Calculated properties

formula  space group  system  functional  mean width of the phonons, as a share of their frequency, at 600 K by the Boltzmann equation in r2SCAN+U [%]  share of the lattice thermal conductivity that is tunnelling between modes at 600 K by the Boltzmann equation in r2SCAN+U [%]
LaCr3O6  Pnma  temperature: 600  Boltzmann equation in r2SCAN+U  1.83  18.72
CaCr2O4  Fd-3m  temperature: 600  Boltzmann equation in r2SCAN+U  2.00  10.34